compound; symmetry; case; method; result; lab value
monoclinic ordered CdS0.25Se0.75; C2/m, monoclinic; -; MACE-MPA-0 (machine-learned potential); volume 23.0 Å³ per atom; -
TaCo2Pd; Pmmn; -; r²SCAN; net magnetic moment 0.50 μB per atom; -
trigonal BaLuP2O8; P-3m1, trigonal; -; HSE03+SOC; volume 15.9 Å³ per atom; -
rhombohedral AgAlS2; R3m, rhombohedral; -; r²SCAN50; "calculated smallest direct gap 5.478 eV; median energy of the optical transitions 9.884 eV"; AgAlS2 (chalcopyrite, I-42d): band gap 3.13 eV
orthorhombic GaAl2PAs2; Imm2, orthorhombic; -3% biaxial strain in the (100) plane, other dimensions held; PBE0@PBE; calculated band gap 2.41 eV; -
monoclinic ordered Ti3Te0.5S0.5; Pm, monoclinic; -; r²SCAN+rVV10; "density of states within about 0.4 eV of the Fermi level 0.796 states/eV per atom; energy relative to the Amm2 order with 0% unlike pairs 0.598 meV/atom"; -
cubic In2Pb; Fm-3m, cubic; -; LDA; formation energy 0.15 eV per atom; -
tetragonal ScPt6Ag; P4/mmm, tetragonal; -; r²SCAN+SOC; volume 15.7 Å³ per atom; -